r2SCAN0 predicts that KMgBe3F9 in P6_3 has a calculated band gap of 10.99 eV.

HSEsol predicts that KSnP in R-3m has a calculated band gap of 1.35 eV.

HSEsol predicts that ordered BeTe0.25Se0.75 in I-42m has a calculated band gap of 2.94 eV.

HSE06 predicts that Cs4V2O7 in C2/m has a calculated band gap of 5.13 eV.

HSE06 predicts that Tl3Y2Br9 in P-3m1 has a calculated band gap of 4.32 eV.

r2SCAN+rVV10 gives In4SnTeS4 in R3m a calculated band gap of 0.32 eV.

r2SCAN+rVV10 predicts that LiTaOF4 in C2/m has a calculated band gap of 4.97 eV.

HSE06 predicts that NaAs in P2_12_12_1 has a calculated band gap of 1.16 eV.

r2SCAN gives BaOs2O6 in Amm2 a calculated band gap of 0.42 eV.

r2SCAN gives YNiB4 in I4/mmm a calculated band gap of 0.00 eV.

r2SCAN predicts that Ti2CdB2 in P6_3/mmc has a calculated band gap of 0.00 eV.

HSE06 gives TlYS2 in R-3m a calculated band gap of 2.05 eV.